HISS gives the (010) face of orthorhombic cobalt arsenide sulfide (Pmn2_1) (13.6 Å film) (remark: doubtful: this k-mesh is coarse for a metal) a vacuum work function of 4.84 eV.
TM predicts that Pd6BC (P312) has an average volume per atom of 13.0 A^3/atom.
HSE06 predicts that BaYBSe4 (P21/m) has a unit-cell parameter a of 6.476 angstrom, a b of 6.693 angstrom and a c-axis lattice parameter of 8.599 angstrom.
HSE06 gives a neutral fluorine interstitial defect in monoclinic Ag2HgSe2 (C2/m) (35-atom cell) a theoretical largest eigenvalue gap in the neighborhood of the Fermi level of 1.435 eV and a theoretical energy gap between occupied and unoccupied states of 0.000 eV.
r2SCAN+SOC predicts that a neutral In interstitial in Ir4InSe8 (I-4m2) (26-atom cell, from the pure elements) (remark: doubtful: it includes the strain energy of another functional's geometry) has a defect formation enthalpy ΔHf of -0.43 eV.
HSE06 predicts that cubic TaPtAl (F-43m) has a theoretical energy band gap of 1.21 eV.
PBEsol+D3(BJ) gives a neutral missing oxygen atom in cubic beryllium monoxide (Pm-3n) (48-atom cell) a theoretical largest eigenvalue gap in the neighborhood of the Fermi level of 3.408 eV and a theoretical energy gap between occupied and unoccupied states of 3.408 eV. Experiment gives undoped BeO (P63mc) a band gap of 10.6 eV.
HSE06 predicts that a germanium atom occupying a titanium lattice site in C15 TiCo2 (Fd-3m) (25% Ge) has a N(E) within ~0.4 eV of EF of 0.741 states/eV per atom.